Calculated properties

| Formula | System | Theory | Remark | Result |
|---|---|---|---|---|
| amorphous SiO2 with 4.1 OH per 100 Å² of surface | reaction O-[C3H9Si]* + MoO2Cl2 → O-MoOCl2(O[C3H9Si])* at a full inhibitor layer of (diethylamino)trimethylsilane (bound by SiMe3(NEt2) + H* → SiC3H9* + C4H11N; 2.8 per nm²), 1.45 nm² cell, gas at 10 Pa | transition-state theory on r2SCAN+rVV10 | not checked against measurements; one patch of a glass that a learned potential made; the slab has a lower form; with estimated vibrations | log10 of the prefactor of the reaction from the adsorbed state in s⁻¹ (400 °C) 11.1; log10 of the rate constant of the reaction from the adsorbed state in s⁻¹ (400 °C) 1.5 |
| bare Ru(0001) slab | reaction [C6H17N2Si]* + CoCp(CO)2 → [C6H17N2Si]Co(C5H5)(CO)* + CO (CoCp(CO)2 = dicarbonyl(cyclopentadienyl)cobalt) at a full inhibitor layer of bis(dimethylamino)dimethylsilane (bound by SiMe2(NMe2)2 → SiC6H17N2* + ½ H2; 1.9 per nm²), 1.57 nm² cell, gas at 10 Pa | transition-state theory on r2SCAN+rVV10 | not checked against measurements; its electronic state is in doubt; with estimated vibrations | log10 of the prefactor of the reaction from the adsorbed state in s⁻¹ (250 °C) 11.6; log10 of the rate constant of the reaction from the adsorbed state in s⁻¹ (250 °C) -5.8 |
| amorphous Si3N4 with 4.3 NH2 and 4.3 NH per nm² | reaction N-H* + HfCl4 → N-HfCl3* + HCl at a full inhibitor layer of methanesulfonic acid (bound by MeSO3H + NH2* → CH3SO3* + NH3; 3.4 per nm²), 1.16 nm² cell, gas at 10 Pa | transition-state theory on r2SCAN+rVV10 | not checked against measurements; its edge-sharing tetrahedra may be unusually reactive; one patch of a glass that a learned potential made; the slab has a lower form; with estimated vibrations | log10 of the prefactor of the reaction from the adsorbed state in s⁻¹ (250 °C) 13.1; log10 of the rate constant of the reaction from the adsorbed state in s⁻¹ (250 °C) -8.1 |
| bare W(110) slab | reaction [C4H7O]* + Hf(OtBu)4 → OtBu* + [C4H7O]Hf(OtBu)3* (Hf(OtBu)4 = tetrakis(tert-butoxo)hafnium) at a full inhibitor layer of butanal (bound by butanal → C4H7O* + ½ H2; 4.0 per nm²), less one molecule per cell,, 1.48 nm² cell, gas at 10 Pa | transition-state theory on r2SCAN+rVV10 | not checked against measurements; from a constrained structure, not a true saddle; with estimated vibrations | log10 of the prefactor of the reaction from the adsorbed state in s⁻¹ (250 °C) 9.7; log10 of the rate constant of the reaction from the adsorbed state in s⁻¹ (250 °C) -16.9 |